PtU (space group Cmcm, no. 63), +3.6% biaxial strain in the (001) plane, other dimensions held
functional: DFT-PBEsol
remark: doubtful: a label or description may not fit the structure that was computed
average nearest-neighbor distance: 2.705 Å
shortest U–neighbor distance in the first coordination shell: 2.705 Å
distance from U to its farthest first-shell neighbor: 3.079 Å

La2CCl2 (space group P-3m1, no. 164), on the lattice of Gd2CCl2
functional: rVV10
average nearest-neighbor distance: 2.741 Å
average distance from the La site to its 6 nearest neighbors: 2.763 Å

Bi3AgNi4Ca2 (space group P-4m2, no. 115), on the lattice of Ca2Ni4AgSb3
functional: DFT-r2SCAN
average nearest-neighbor distance: 2.649 Å
average distance from the Bi site to its first coordination shell: 2.526 Å

Ta2Au (space group C2/m), on the lattice of V2Au
functional: DFT-r2SCAN
average nearest-neighbor distance: 2.623 Å
average distance from the Ta site to its first coordination shell: 2.774 Å

Al6Fe5Mn (space group P4/mmm, no. 123), +2.25% shear strain between [110] and [001]
functional: DFT-PBEsol
average nearest-neighbor distance: 2.447 Å
shortest Al–neighbor distance in the first coordination shell: 2.424 Å
distance from Al to its farthest first-shell neighbor: 2.856 Å

AlIn5N3As3 (space group P3m1, no. 156), on the lattice of In5AlN3P3
functional: DFT-r2SCAN
average nearest-neighbor distance: 2.217 Å
average distance from the As site to its 4 nearest neighbors: 2.484 Å

BaGaCuS3 (space group Cmcm), on the lattice of BaScCuS3
functional: DFT-r2SCAN
average nearest-neighbor distance: 2.489 Å
average distance from the Ga site to its 6 nearest neighbors: 2.574 Å

CoCu2S3 (space group Pmmn, no. 59), +1% uniaxial strain along [001], other dimensions held
functional: DFT-r2SCAN
average nearest-neighbor distance: 2.154 Å
shortest Cu–neighbor distance in the first coordination shell: 2.239 Å
distance from Cu to its farthest first-shell neighbor: 2.301 Å

PdBa4 (space group Fdd2, no. 43), on the lattice of Ba4Ni
functional: DFT-r2SCAN
average nearest-neighbor distance: 3.124 Å
average distance from the Pd site to its 6 nearest neighbors: 3.143 Å

Ni3MgLi2H9 (space group P-3m1, no. 164), +3% biaxial strain in the (0001) plane, other dimensions held
functional: DFT-r2SCAN
average nearest-neighbor distance: 1.777 Å
shortest Li–neighbor distance in the first coordination shell: 2.261 Å
distance from Li to its farthest first-shell neighbor: 2.380 Å

TlLaS2 (space group R-3m, no. 166), on the lattice of LaTlSe2
functional: DFT-r2SCAN
average nearest-neighbor distance: 3.084 Å
average distance from the S site to its 6 nearest neighbors: 3.206 Å

ScSbSe3, free-standing 2D crystal, +0.8% biaxial strain in its plane
functional: DFT-r2SCAN
average nearest-neighbor distance: 2.737 Å
height difference Δz between the highest and lowest atoms: 6.477 Å
shortest Sc–neighbor distance in the first coordination shell: 2.629 Å
distance from Sc to its farthest first-shell neighbor: 2.888 Å

V2Ru3Ir3 (space group R-3m), +5.4% shear strain between [0001] and [11-20]
functional: DFT-r2SCAN
average nearest-neighbor distance: 2.624 Å
shortest Ru–neighbor distance in the first coordination shell: 2.624 Å
distance from Ru to its farthest first-shell neighbor: 2.742 Å

Mo6Nb (space group R-3m, no. 166), +2.4% biaxial strain in the (0001) plane, other dimensions held
functional: DFT-r2SCAN
average nearest-neighbor distance: 2.720 Å
shortest Nb–neighbor distance in the first coordination shell: 2.772 Å
distance from Nb to its farthest first-shell neighbor: 2.815 Å

NiPtAl2 (space group P4/mmm), +1.5% shear strain between [100] and [001]
functional: DFT-r2SCAN
average nearest-neighbor distance: 2.566 Å
shortest Ni–neighbor distance in the first coordination shell: 2.566 Å
distance from Ni to its farthest first-shell neighbor: 3.203 Å

Sn4NiCuZrHf (space group Pmm2, no. 25), on the lattice of HfZrCuAgSn4
functional: DFT-r2SCAN
average nearest-neighbor distance: 2.792 Å
average distance from the Ni site to its 12 nearest neighbors: 2.891 Å

Fe7Ga (space group I4/mmm), on the lattice of Fe7Sn
functional: DFT-r2SCAN
average nearest-neighbor distance: 2.534 Å
average distance from the Ga site to its 14 nearest neighbors: 2.730 Å

Pb2Zn2SnSe5 (space group R3m), on the lattice of Pb2Cd2SnSe5
functional: DFT-PBEsol
average nearest-neighbor distance: 2.787 Å
average distance from the Zn site to its 6 nearest neighbors: 2.806 Å

Al3Cr (space group I4/mmm, no. 139), +2% uniaxial strain along [001], other dimensions held
functional: DFT-PBEsol
remark: not the ground state
average nearest-neighbor distance: 2.681 Å
shortest Cr–neighbor distance in the first coordination shell: 2.681 Å
distance from Cr to its farthest first-shell neighbor: 2.788 Å

CuIrRuNb (space group Pmmm, no. 47), +2.4% biaxial strain in the (001) plane, other dimensions held
functional: DFT-r2SCAN
average nearest-neighbor distance: 2.727 Å
shortest Nb–neighbor distance in the first coordination shell: 2.727 Å
distance from Nb to its farthest first-shell neighbor: 2.836 Å

AlGaIn2As4 (space group P3m1, no. 156), on the lattice of In2GaAlP4
functional: DFT-PBEsol
average nearest-neighbor distance: 2.429 Å
average distance from the As site to its 4 nearest neighbors: 2.457 Å

Pb4CdSe2Te3 (space group R3m), on the lattice of Hg4CdSe2Te3
functional: DFT-r2SCAN
average nearest-neighbor distance: 2.856 Å
average distance from the Pb site to its 4 nearest neighbors: 2.960 Å

Ti4Se3Te5, free-standing 2D crystal, on the lattice of Zr4Se3Te5
functional: DFT-r2SCAN
average nearest-neighbor distance: 2.684 Å
height difference Δz between the highest and lowest atoms: 3.339 Å
average distance from the Ti site to its 6 nearest neighbors: 2.747 Å

Zr2Hf3N5 (space group C2/m, no. 12), on the lattice of Hf3Nb2N5
functional: DFT-r2SCAN
average nearest-neighbor distance: 2.213 Å
average distance from the Zr site to its 6 nearest neighbors: 2.282 Å

V7NbB8 (space group C2, no. 5), +3% biaxial strain in the (001) plane, other dimensions held
functional: DFT-r2SCAN
average nearest-neighbor distance: 2.044 Å
shortest Nb–neighbor distance in the first coordination shell: 2.297 Å
distance from Nb to its farthest first-shell neighbor: 2.465 Å

TiZrS2Se2 (space group C2/m), on the lattice of HfZrS2Se2
functional: r²SCAN+D3(BJ)
average nearest-neighbor distance: 2.534 Å
average distance from the Ti site to its 6 nearest neighbors: 2.520 Å

Ni2Lu (space group Fd-3m, no. 227), on the lattice of ScNi2
functional: DFT-r2SCAN
average nearest-neighbor distance: 2.564 Å
average distance from the Lu site to its 16 nearest neighbors: 2.874 Å

Sn6SSeTe4 (space group P-3m1, no. 164), on the lattice of Ge6SSeTe4
functional: DFT-r2SCAN
average nearest-neighbor distance: 2.882 Å
average distance from the Sn site to its 6 nearest neighbors: 2.913 Å

CaCu5-type Ni5La, +3.38% shear strain between [0001] and [11-20]
functional: DFT-PBEsol
average nearest-neighbor distance: 2.466 Å
shortest Ni–neighbor distance in the first coordination shell: 2.386 Å
distance from Ni to its farthest first-shell neighbor: 2.457 Å

SnPtSe3 (space group C2/m, no. 12), on the lattice of PdSnSe3
functional: r²SCAN+rVV10
average nearest-neighbor distance: 2.489 Å
average distance from the Pt site to its 4 nearest neighbors: 2.465 Å

Sc2Rh4ZnAl (space group R-3m), on the lattice of Sc2Rh4ZnSn
functional: DFT-r2SCAN
average nearest-neighbor distance: 2.696 Å
average distance from the Al site to its 8 nearest neighbors: 2.699 Å

C6H4F4Br2N2 (space group P-1, no. 2), on the lattice of C6H4F4I2N2
functional: HSE06+D3
average nearest-neighbor distance: 1.292 Å
average distance from the Br site to its first coordination shell: 1.928 Å